Crystal, Symmetry, System, Functional, Remark, Result
orthorhombic B2CsO6Ta, Pmn2_1, "gallium-on-boron substitution, 25% Ga", HSE06, -, calculated largest Eg near the Fermi energy 4.789 eV; calculated energy gap between occupied and unoccupied states 4.789 eV
Cs4ClI3, Cmmm, "neutral Cl interstitial, 32-atom cell", DD-RSH-CAM, doubtful, calculated largest Eg near the Fermi energy 3.560 eV
trigonal C6NbSi3Ti2, P3m1, -, PBEsol, -, electronic density of states near the Fermi level (within about 0.4 eV) 0.254 states/eV per atom
(11-20)-oriented trigonal HfMoN4Ti2 surface, P-3m1, 4.4 Å film, r2SCAN, -, electronic density of states near the Fermi level (within about 0.2 eV) 0.731 states/eV per atom
NbIr7, Fm-3m, "Ru substituting for Ir (next to 12 Ir), 1 in 28", SevenNet-0 (machine-learned potential), -, ΔE_sub -0.06 eV
(11-20)-oriented trigonal Co2MoRh surface, P3m1, 5.3 Å film, r2SCAN, -, calculated energy gap 0.00 eV
orthorhombic CuIr3La4, Pmm2, "neutral vacant lanthanum site (next to 4 Cu and 3 Ir), 32-atom cell, from the pure elements", PBEsol, -, energy of formation 3.24 eV
L10 FeNi, P4/mmm, "(110) surface, 8.7 Å film", MEAM (force field), -, γ_surf 2.09 J/m2
trigonal In2Mg7, P-31m, -, r2SCAN, -, unit-cell parameter a 5.522 angstrom; unit-cell edge length c 7.745 angstrom
(1 0 0)-oriented tetragonal Se2TeZn3 surface, I-4m2, 4.1 Å film, r²SCAN+SOC, -, ionization potential (IP) 5.63 eV
L12 ZrAl3, Pm-3m, "neutral Zr vacancy, 32-atom cell, Al-rich", HSE06, doubtful: it includes the strain energy of another functional's geometry, energy of formation -0.40 eV
tetragonal Ir3Si, I4/mcm, -, LDA, "doubtful: the average over energy may be far from the value at the Fermi level itself, and can even change the other way", electronic density of states near the Fermi level (within about 0.4 eV) 0.617 states/eV per atom
orthorhombic MoPt2Si3, Pmc2_1, "vanadium-on-molybdenum substitution, 1 in 4", vdW-DF-cx, -, electronic density of states near the Fermi level (within about 0.4 eV) 0.216 states/eV per atom
orthorhombic AgBiF2S, Cmcm, -, PBEsol, -, V/N 19.4 Å^3/atom
NbVO5, Pmn21, -, optB86b-vdW, doubtful: it includes the strain energy of another functional's geometry, enthalpy of mixing ΔH_mix from the Pmmn end members V2O5 and Nb2O5 20.63 meV per atom
(1 0 0)-oriented tetragonal Ru2SnU2 surface, P4/mbm, 7.5 Å film, r2SCAN, -, electronic density of states near the Fermi level (within about 0.2 eV) 1.611 states/eV per atom
GeTiSe3, R-3, "sheet, 2 layers", r²SCAN+rVV10, -, ionization potential (IP) 5.35 eV
trigonal ordered Mg0.25Cd0.25Zn0.5Te, P3m1, -, PBEsol, -, wavenumber of the lowest-lying optical phonon at the Brillouin zone centre (negative if imaginary) 24.47 1/cm
monoclinic CdCl6V2, C2/m, "2D slab, 2 layers", HISS, not the ground state, ionization potential (IP) 7.37 eV
monoclinic As8GeHg2Mg2Pb3, C2, -, r2SCAN, -, V/N 28.5 Å^3/atom
(10-11)-oriented rhombohedral Ag2BaGa2Mg2 surface, R-3m, 11.6 Å film, optB88-vdW, doubtful, electronic density of states near the Fermi level (within about 0.2 eV) 0.431 states/eV per atom
(1 1 0)-oriented cubic AlMoNiTa surface, F-43m, 4.3 Å film, HISS, -, calculated energy gap 0.00 eV
monoclinic CaP2, P2_1/m, -, MACE-MPA-0 (machine-learned potential), -, VRH shear modulus G 30.90 GPa; isotropic Young's modulus in the Voigt–Reuss–Hill (VRH) scheme 77.30 GPa; Poisson's ratio (Voigt–Reuss–Hill average) 0.251; longitudinal wave speed cL in a polycrystal 5.816 km/s; polycrystalline transverse sound velocity 3.354 km/s; Debye temperature from elastic constants 404.7 K
(0 1 0)-oriented orthorhombic NbPdSi surface, Pnma, 5.6 Å film, PBEsol, -, calculated energy gap 0.00 eV